{"formula": "Ca2SbI", "sg": "I41/amd", "xc": "rev-vdW-DF2", "formation energy [eV per atom]": -1.31}
{"formula": "orthorhombic Sr3O2(O2)", "sg": "Imm2", "xc": "r²SCAN", "formation energy [eV per atom]": -2.56}